Simulation summary

[TASK] interstitial O near the a-ZrO2/a-Al2O3 interface, site in a-ZrO2 at 5.3 Å from interface no. 1, coordinated by 3 Zr in the +2 state and by 3 Zr in the -2 state (remark: one site in one model; a metastable level in HSE06; its depth differs with its charge; the same calculation in HSE06 missed its lab check): Fermi level above the amorphous ZrO2 VBM at which charge states 0 and -1 have equal formation energy = 1.18 eV